DFT-PBEsol run on KBiNb2O6 [P4/mmm] finished: theoretical E_gap = 0.00 eV
DFT-PBEsol run on NaTiNI [R3m] finished: theoretical E_gap = 0.00 eV